{"formula": "LuMoO₄", "sg": "No. 15", "xc": "PBEsol+U", "static dielectric constant ε_0": 20.4}
{"formula": "zirconium tungstate", "sg": "No. 12", "case": "calculated at 300 K", "observed": "ZrW2O8 (P213): thermal conductivity 0.8 W/(m K) (298 K)", "xc": "r2SCAN+rVV10", "κ_ph ∥ a [W m-1 K-1]": 3.9, "κ_L,b [W m-1 K-1]": 3.9, "c-axis phonon thermal conductivity k_ph [W m-1 K-1]": 2.0}
{"formula": "Ba₂YBiO₆", "sg": "No. 148", "xc": "r2SCAN", "remark": "without LO-TO splitting", "ω_max(Γ) [cm⁻¹]": 691}
{"formula": "BaGeSi3O9", "sg": "P-6c2", "xc": "r2SCAN", "electron Fröhlich coupling constant": 2.85, "electron-polaron binding energy E_b [meV]": 172, "polaron-renormalized electron effective mass [m_0]": 0.98, "effective LO phonon energy ħω_LO [meV]": 58}
{"formula": "FrAuSiS₃", "sg": "No. 12", "xc": "r2SCAN+rVV10", "√⟨u_a²⟩ of Fr at 298 K [Å]": 0.164, "b-axis RMS displacement of Fr at 298 K [Å]": 0.156, "u_rms,∥c(Fr, 298 K) [Å]": 0.204, "√⟨u_a²⟩ of Au at 298 K [Å]": 0.154, "b-axis RMS displacement of Au at 298 K [Å]": 0.159, "u_rms,∥c(Au, 298 K) [Å]": 0.136}
{"formula": "LiGaO2", "sg": "Pna21", "xc": "r2SCAN", "remark": "without LO-TO splitting", "ω_max(Γ) [cm⁻¹]": 715}
{"formula": "Zr₂S", "sg": "No. 58", "case": "calculated at 600 K", "xc": "r2SCAN", "median v_g of heat-carrying phonons along the direction of lowest κ [km/s]": 2.0, "median lifetime of the phonons responsible for heat conduction along the hardest heat-flow direction [ps]": 9.7}
{"formula": "BiInS3", "sg": "Pnma", "case": "holes", "xc": "r2SCAN+SOC", "thermopower S with 1e+18 carriers/cm³ at 300 K [uV/K]": 660, "thermopower S with 1e+19 carriers/cm³ at 300 K [uV/K]": 463, "thermopower S with 1e+20 carriers/cm³ at 300 K [uV/K]": 275, "thermopower S with 1e+21 carriers/cm³ at 300 K [uV/K]": 122}